DFT results

We ran PBEsol on orthorhombic Mn₂Pd₄SiGe (space group Amm2, no. 38) (NSP calculation) and found that its length of lattice vector a is 7.392 Å, its b-axis lattice constant is 2.700 Å, its lattice parameter c is 10.62 Å, its density is 9.963 g cm⁻³ and its nearest-neighbor distance averaged over all atoms is 2.438 Å.
We ran r2SCAN on Zr4TaGe3 (space group I4/mcm) and found that its density is 8.382 g cm⁻³, its nearest-neighbor distance averaged over all atoms is 2.756 Å, its length of lattice vector a is 10.62 Å, its lattice parameter c is 5.364 Å and its Ta-site bond length averaged over the 6 nearest neighbours is 2.701 Å.
When tetragonal Rb₅AgO₂Te (space group P4/mmm, no. 123) (with the lattice vectors of Cs₅AgO₂Te) is calculated with evGW0@r²SCAN, the computed minimum direct band gap is 2.577 eV.
We ran r2SCAN on orthorhombic Nb₅B₆ (space group Cmmm, no. 65) ((100) in-plane biaxial strain of -0.8%) and found that its atomic volume is 10.7 Å³ per atom.
We ran HSE12s on tetragonal FeGaO₄ (space group I4₁md, no. 109) ((001) in-plane biaxial strain of -0.8%) (remark: doubtful: the gap is so narrow that the bands may be crossed or inverted) and found that its computed minimum direct band gap is 0.765 eV.
We ran r2SCAN on trigonal BaSrSc₄O₈ (space group P-31m, no. 162) and found that its formation energy from the elements is -3.48 eV/atom.
When 4H-germanium (space group P6₃/mmc, no. 194) (shear strain of +4.5% between the [0001] and [11-20] directions) is calculated with optB88-vdW (remark: doubtful: differences from other cells or methods may come from unequal k-meshes, smearings or other settings), the lowest zone-center optical phonon frequency (negative if imaginary) is 45.46 cm⁻¹.
When Ag2AuIn (space group P4/mmm) is calculated with PET-OMat-S (machine-learned potential), the atomic volume is 19.0 Å³ per atom.
We ran PET-MAD-S 1.6 (machine-learned potential) on tetragonal Y₅Cu₄Ga (space group P4/mmm, no. 123) and found that its formation energy from the elements is -0.32 eV/atom.
We ran PBEsol+SOC on diaboleite (H₄Pb₂CuO₄Cl₂) and found that its largest local magnetic moment (spin contribution) is 0.603 μ_B and its max. abs. orbital moment on a single atom is 0.123 μ_B.
When Ba2ZnF6 (space group I4/mmm) is calculated with r2SCAN, the lowest photon energy hν with α ≥ 10 μm⁻¹ is 7.123 eV, the R(589 nm) is 5.249 %, the refractive index at 589 nm is 1.594, the k at 589 nm is 0.000, the refractive index at 193 nm is 1.792 and the k at 193 nm is 0.000.
We ran PET-OMat-S (machine-learned potential) on ZrTaCr2C4 (space group R-3m) and found that its formation energy from the elements is -0.25 eV/atom.
We ran PBEsol on PdPtBi2O8 (space group P2/m) (-1% biaxial strain in the (100) plane) (remark: doubtful: the cells may differ in a second way, such as a distortion that only some of them made, so their differences needn't come from the stated change) and found that its density of states within about 0.4 eV of the Fermi energy is 0.386 states/eV per atom, its energy difference ΔE with respect to the unstrained lattice is 0.770 meV per atom and its mean in-plane stress σ∥ (positive = tensile) is -0.792 GPa.
We ran r²SCAN+rVV10 on HfPt3Se5Te3 (space group P3m1) and found that its atomic volume is 23.7 Å³ per atom.
When trigonal Sn₃Si₅C₆Ge₂ (space group P3m1, no. 156) ((0001) in-plane biaxial strain of +1.6%, no out-of-plane cell relaxation) is calculated with vdW-DF-cx, the density of states within about 0.4 eV of the Fermi energy is 0.119 states/eV per atom.
We ran r2SCAN on tetragonal Ca₂MgPt₄Ge₃ (space group P-4m2, no. 115) ((110) in-plane biaxial strain of -2%) and found that its computed bandgap energy is 0.00 eV.